Compound, Space group, Functional, Bulk modulus [GPa]
Ag2ZnSiTe4, I-4, r2SCAN meta-GGA, 47
Cr3GaN, P-4m2, r2SCAN meta-GGA, 128